Computed values

[DFT-r2SCAN] interstitial C at the (113) twin boundary in C54 TiSi2, 1.4 solute atoms per nm², with a the shortest axis and c the longest: shortest C–Si interatomic distance = 1.88 Å, shortest C–Ti interatomic distance = 2.03 Å, Bader partial charge on the C solute = -2.25 e, normal expansion relative to the clean grain boundary = 0.07 Å
[DFT-r2SCAN] C substituting for Si at the (101) twin boundary in MnP-type NiSi, 1.98 solute atoms per nm² (remark: a lower structure may exist): shortest C–Si interatomic distance = 1.98 Å, shortest C–Ni interatomic distance = 2.04 Å, Bader partial charge on the C solute = -1.64 e, normal expansion relative to the clean grain boundary = 0.00 Å